{"compound": "Pb₃Tl₄Te₂Se₃", "space_group": "R3̄m, rhombohedral", "method": "HSE06", "calculated band gap Eg [eV]": 0.30}
{"compound": "ZrSc₂BaSe₆", "space_group": "P312, trigonal", "method": "r2SCAN+rVV10", "calculated band gap Eg [eV]": 1.22}
{"compound": "TiO", "space_group": "Pm3̄m, cubic", "method": "PBE", "calculated band gap Eg [eV]": 0.00}
{"compound": "K4Ta3NbO12", "space_group": "R-3m", "method": "HSE06", "calculated band gap Eg [eV]": 4.79}
{"compound": "WSCl", "space_group": "F4̄3m, cubic", "method": "HSE06", "calculated band gap Eg [eV]": 1.93}
{"compound": "CrCo₃AgSe₅", "space_group": "Cm, monoclinic", "method": "r²SCAN", "calculated band gap Eg [eV]": 0.37}
{"compound": "BiRbP₂O₇", "space_group": "Cm, monoclinic", "method": "DD-r2SCANH with spin-orbit coupling", "calculated band gap Eg [eV]": 6.47}
{"compound": "joséite-B (Bi₄Te₂S)", "method": "HSE06", "calculated band gap Eg [eV]": 0.00}